BaYPt2P2 (P-3m1), neutral vacancy on the Ba sublattice, 24-atom cell, from the pure elements
functional: r2SCAN meta-GGA
energy of formation: 3.89 eV

Pt6AuGa (P4/mmm), Li-for-Au substitution, 1 in 4
functional: GGA-PBEsol
density of states within about 0.4 eV of the Fermi energy: 0.828 states/eV per atom